Computed values

Q: What does r2SCAN+U+rVV10 give for Rb2Mn2InCl7 in I4/mmm?
A: The net moment is 0.00 μB per atom.

Task: estimate the r2SCAN+U result for CoV3(PO4)6 in P1.
Answer: net moment 0.12 μB per atom

Task: estimate the r2SCAN+U result for trigonal IrFeNiO6 in P-31c.
Answer: net moment 0.55 μB per atom

Q: What does r2SCAN meta-GGA give for La13Ag2 in P-1?
A: The net moment is 0.00 μB per atom.

Q: What does r2SCAN meta-GGA give for monoclinic VCr2Te4 in Cm?
A: The net moment is 1.29 μB per atom.

Q: What does r2SCAN meta-GGA give for monoclinic Pt4Rh3V2 in C2/m?
A: The net moment is 0.09 μB per atom.

Q: What does r2SCAN meta-GGA give for hexagonal SnNi6Fe in P-6m2?
A: The net moment is 0.76 μB per atom.

Task: estimate the r2SCAN+rVV10 result for rhombohedral Ti4BaTe8 in R-3m.
Answer: net moment 0.16 μB per atom

Q: What does r2SCAN meta-GGA give for monoclinic Pa3K4Si4O17 in C2/m?
A: The net moment is 0.04 μB per atom.

Q: What does r2SCAN meta-GGA give for tetragonal PtPd3Ni4 in I4/mmm?
A: The net moment is 0.63 μB per atom.

Task: estimate the r2SCAN meta-GGA result for CaCoIn4 in Cmcm.
Answer: net moment 0.00 μB per atom

Q: What does r2SCAN meta-GGA give for hexagonal GaCoZr in P-62m?
A: The net moment is 0.00 μB per atom.